Simulation summary

GeHfTe4 (Cmc21), at 600 K / r2SCAN+rVV10 / lattice thermal conductivity 1.6 W/(m K) / isotopically pure lattice thermal conductivity 1.6 W/(m K) / lattice thermal conductivity in 100 nm grains 1.2 W/(m K) / lattice thermal diffusivity 1.2 mm²/s / isochoric heat capacity 1.39 MJ/(m³ K) / heat capacity weighted anharmonic linewidth percent of frequency 2.9
CaGe2O7Zr (C2) / r2SCAN / static dielectric constant 15
IKO6Pt (P312), at 600 K / r2SCAN / lattice thermal conductivity (a) 5.5 W/(m K) / lattice thermal conductivity (b) 5.5 W/(m K) / lattice thermal conductivity (c) 0.55 W/(m K)
IrSF (P3m1), holes / HSE06 + SOC / Seebeck coefficient at 600 K (doping 1e+18 per cm³) 622 μV/K / Seebeck coefficient at 600 K (doping 1e+19 per cm³) 424 μV/K / Seebeck coefficient at 600 K (doping 1e+20 per cm³) 232 μV/K / Seebeck coefficient at 600 K (doping 1e+21 per cm³) 87 μV/K
CuScSeSrTe2 (Cmcm) / r2SCAN+rVV10 / rms displacement at 298 K (Sr, a) 0.097 Å / rms displacement at 298 K (Sr, b) 0.113 Å / rms displacement at 298 K (Sr, c) 0.114 Å / rms displacement at 298 K (Cu, a) 0.132 Å / rms displacement at 298 K (Cu, b) 0.120 Å / rms displacement at 298 K (Cu, c) 0.125 Å
AuGeP3Si (Cm) / r2SCAN / vibrational free energy (50 K) 46 meV/atom / vibrational free energy (100 K) 42 meV/atom / vibrational free energy (200 K) 27 meV/atom / vibrational free energy (298 K) 3 meV/atom / vibrational free energy (600 K) -112 meV/atom / vibrational free energy (1000 K) -322 meV/atom
O6PdScSr2 (P21/c) / r2SCAN / rms displacement at 298 K (Sc, a) 0.065 Å / rms displacement at 298 K (Sc, b) 0.065 Å / rms displacement at 298 K (Sc, c) 0.065 Å / rms displacement at 298 K (O, a) 0.090 Å / rms displacement at 298 K (O, b) 0.095 Å / rms displacement at 298 K (O, c) 0.091 Å
AgCuO4P (I-4) / r2SCAN / mean phonon frequency (Ag) 92 cm-1 / mean phonon frequency (Cu) 182 cm-1 / mean phonon frequency (P) 610 cm-1 / mean phonon frequency (O) 491 cm-1
C6H4Cu2N4S2 (P21/c), electrons / r2SCAN + SOC (remark: The undoped crystal's own electrons and holes change the coefficient by 10 μV/K or more up to 10¹⁹ per cm³ at 900 K, and the second set's often at heavier doping and lower temperature too. Those values, of which some even have their sign reversed, hang on the gap, and on giving electrons and holes the same relaxation time. r2SCAN usually makes a gap too narrow. HSE06 gives these bands a gap of 2.05 eV; The electrons are so heavy that they may hop rather than move in bands, which the calculation assumes) / Seebeck coefficient at 300 K (doping 1e+18 per cm³) -729 μV/K / Seebeck coefficient at 300 K (doping 1e+19 per cm³) -531 μV/K / Seebeck coefficient at 300 K (doping 1e+20 per cm³) -332 μV/K / Seebeck coefficient at 300 K (doping 1e+21 per cm³) -131 μV/K
Ti3GaC2 (P63/mmc) / r2SCAN / highest phonon frequency 706 cm-1 / mean phonon frequency 371 cm-1 / Debye temperature of the mean phonon frequency 712 K / widest phonon gap 143 cm-1 / zero point energy 69.0 meV/atom / isochoric specific heat at 298 K 0.474 J/(g K)
orthorhombic barium digermanide / r2SCAN / static dielectric constant 19
chalcopyrite BCuSe2 (I-42d) / r2SCAN / isochoric specific heat at 298 K 0.366 J/(g K)
Ca6SnO8 (Fm-3m) / r2SCAN (remark: without LO-TO splitting) / highest zone-center phonon frequency 543 cm⁻¹
O3Tl4 (P21/m) / r2SCAN and r2SCAN+rVV10 / static dielectric constant 37
Na2BaMg(PO4)2 (P-3) / r2SCAN / nearest neighbours (P–O) 1.53 Å / nearest neighbours (Mg–O) 2.07 Å / nearest neighbours (Na–O) 2.39 Å / nearest neighbours (Ba–O) 2.79 Å
kesterite AgCuSe4SnZn, negative charge carriers (e⁻) / HSE06 + SOC / Seebeck coefficient at 900 K (doping 1e+18 per cm³) -358 μV/K / Seebeck coefficient at 900 K (doping 1e+19 per cm³) -200 μV/K / Seebeck coefficient at 900 K (doping 1e+20 per cm³) -118 μV/K